| Compound | Symmetry | Case | Theory | Remark | Result |
|---|---|---|---|---|---|
| orthorhombic Co3NiSi8 (cobalt nickel silicide) | Cmmm | -1.6% biaxial strain in the (001) plane | GFN1-xTB (tight binding) | - | total energy per atom referenced to zero strain 4.852 meV/atom; ⟨σ_∥⟩ (tension positive) -3.840 GPa |
| tetragonal NaBiHf2O6 (sodium bismuth hafnium oxide) | I-42m | - | PET-OMat-S (machine-learned potential) | - | volume per atom 13 A^3/atom |
| Pb2SnNb3O9 | P4/mmm | +4.5% shear strain between [001] and [100] | DFT (PBEsol) | - | density of states within about 0.4 eV of the Fermi energy 0.339 states/eV per atom; total energy per atom referenced to zero strain 0.760 meV/atom; shear stress τ 0.592 GPa |
| Na2MnCoAs2 | P-4m2 | -1.6% biaxial strain in the (110) plane | DFT (PBEsol) | doubtful | calculated band gap E_g 0.0 eV |
| ScBN2 | P3m1 | - | DFT (PBEsol) | doubtful | CBM effective mass 0.92 m_e |
| hcp Ir | - | at 10 GPa | GFN1-xTB (tight binding) | without LO-TO splitting | ω_max(Γ) 125 cm⁻¹ |
| monoclinic Cu6Al5 intermetallic | C2/c | - | PET-OMAD-S (machine-learned potential) | - | bulk elastic modulus 108 GPa |
| orthorhombic TiAgCoAl intermetallic | Pmmm | on the lattice of TiRhCoAl | DFT (PBEsol) | - | average nearest-neighbor distance 2.550 Å; average of the 8 shortest interatomic distances from the Ag site 2.565 Å |